First-principles data

compound & case & theory & remark & result \\
\hline
H2O adsorbed on monolayer WSe2 (freestanding) & molecular adsorption, coverage 0.66 nm⁻² & HSE06-D3//r2SCAN+rVV10 & not checked against measurements & adsorption energy (negative if bound) -0.17 eV \\
4H-SiC & nearest-neighbor Si_C–Cl_C pair, 4H polytype, charge state +1, point group Cs & PBEsol at r2SCAN's lattice & the structure may be metastable in r2SCAN & mean distance from Si to 4 Si neighbours (for the defect's Si) 2.150 Å \\